First-principles data

Formula	Space group	Theory	Remark	Result	measured
Pb3O(BO3)F	No. 57	HSE06	-	electronic permittivity 4.35; refractive index 2.09; birefringence 0.098; reflectance below the gap 0.124; electronic polarisability 18.3 Å³ per formula unit	-
NbOBr3	No. 113	r2SCAN and r2SCAN+rVV10	-	electronic permittivity 4.63; ionic permittivity 3.13; refractive index 2.15; birefringence 0.018; reflectance below the gap 0.134; electronic polarisability 17.0 Å³ per formula unit	-
LaAl3(BO3)4	R32	r2SCAN	-	electronic permittivity 3.16; ionic permittivity 9.96; refractive index 1.78; birefringence 0.078; reflectance below the gap 0.078; electronic polarisability 18.6 Å³ per formula unit	-
Si2(CN2)N2	No. 41	r2SCAN	-	electronic permittivity 3.34; ionic permittivity 2.95; refractive index 1.83; birefringence 0.402; reflectance below the gap 0.086; electronic polarisability 9.67 Å³ per formula unit	-
K2P3	No. 70	r2SCAN and r2SCAN+rVV10	-	electronic permittivity 4.61; ionic permittivity 2.78; refractive index 2.15; birefringence 0.372; reflectance below the gap 0.133; electronic polarisability 18.3 Å³ per formula unit	-
rhombohedral BaBiO3	-	r2SCAN	has imaginary modes	electronic permittivity 8.45; ionic permittivity 29.9; refractive index 2.91; birefringence 0.108; reflectance below the gap 0.238; electronic polarisability 14.1 Å³ per formula unit	BaBiO3 (C2/m): electronic permittivity 5.7
HfTi2O6	C2/m	HSE06	-	electronic permittivity 4.86; refractive index 2.20; birefringence 0.124; reflectance below the gap 0.141; electronic polarisability 13.9 Å³ per formula unit	-
LiAlB14	No. 74	HSE06	-	electronic permittivity 7.76; refractive index 2.79; birefringence 0.046; reflectance below the gap 0.222; electronic polarisability 20.2 Å³ per formula unit	-
Ba3As2P	No. 189	HSE06	-	electronic permittivity 6.93; refractive index 2.63; birefringence 0.416; reflectance below the gap 0.202; electronic polarisability 33.0 Å³ per formula unit	-
Mg30NiCoO32	No. 123	HSE06	-	electronic permittivity 3.07; refractive index 1.75; birefringence 0.001; reflectance below the gap 0.075; electronic polarisability 58.0 Å³ per formula unit	-
CaO2	No. 139	r2SCAN	has imaginary modes	electronic permittivity 3.20; refractive index 1.79; birefringence 0.054; reflectance below the gap 0.080; electronic polarisability 3.63 Å³ per formula unit; highest polar longitudinal frequency 491 cm-1	refractive index 1.895 (tetragonal, at 589 nm)
Gd3MnAlS7	No. 173	r2SCAN and HSE06	-	electronic permittivity 6.36; ionic permittivity 10.1; refractive index 2.52; birefringence 0.019; reflectance below the gap 0.187; electronic polarisability 38.9 Å³ per formula unit	-
Cs2Te2	No. 55	HSE06	-	electronic permittivity 4.77; refractive index 2.18; birefringence 0.314; reflectance below the gap 0.138; electronic polarisability 23.3 Å³ per formula unit	-
EuSnF7	No. 4	HSE06	-	electronic permittivity 2.13; refractive index 1.46; birefringence 0.012; reflectance below the gap 0.035; electronic polarisability 9.15 Å³ per formula unit	-
Li2C2O4	No. 14	HSE06	-	electronic permittivity 2.47; refractive index 1.57; birefringence 0.204; reflectance below the gap 0.049; electronic polarisability 6.04 Å³ per formula unit	-
La2NiGaO6	No. 14	r2SCAN+U and HSE06	-	electronic permittivity 5.53; ionic permittivity 19.6; refractive index 2.35; birefringence 0.249; reflectance below the gap 0.163; electronic polarisability 16.8 Å³ per formula unit	-
Li2ZnGe	F-43m	r2SCAN	-	electronic permittivity 21.7; ionic permittivity 10.2; refractive index 4.66; birefringence 0.000; reflectance below the gap 0.418; electronic polarisability 11.8 Å³ per formula unit	-
SrSnIrO6	No. 163	HSE06	-	electronic permittivity 4.86; refractive index 2.20; birefringence 0.467; reflectance below the gap 0.141; electronic polarisability 17.5 Å³ per formula unit	-
Ce(HPO3)2	P-3m1	r2SCAN and r2SCAN+rVV10	has imaginary modes	electronic permittivity 3.58; refractive index 1.89; birefringence 0.249; reflectance below the gap 0.095; electronic polarisability 16.4 Å³ per formula unit; highest polar longitudinal frequency 2495 cm-1	-
Ca4GeS5	I4	r2SCAN	-	electronic permittivity 5.67; ionic permittivity 36.0; refractive index 2.38; birefringence 0.012; reflectance below the gap 0.167; electronic polarisability 33.2 Å³ per formula unit	-
Al(TeO3)F	No. 14	r2SCAN	-	electronic permittivity 3.55; ionic permittivity 6.19; refractive index 1.88; birefringence 0.130; reflectance below the gap 0.094; electronic polarisability 8.00 Å³ per formula unit	-
ZrW2O8	P213	r2SCAN	-	electronic permittivity 3.38; ionic permittivity 8.08; refractive index 1.84; birefringence 0.000; reflectance below the gap 0.087; electronic polarisability 20.6 Å³ per formula unit	-
TlFeI3	Pnma	HSE06	-	electronic permittivity 5.63; refractive index 2.37; birefringence 0.037; reflectance below the gap 0.166; electronic polarisability 24.4 Å³ per formula unit	-
TiMnRhSi	No. 216	r2SCAN	-	electronic permittivity 26.7; ionic permittivity 26.3; refractive index 5.17; birefringence 0.000; reflectance below the gap 0.457; electronic polarisability 10.7 Å³ per formula unit	-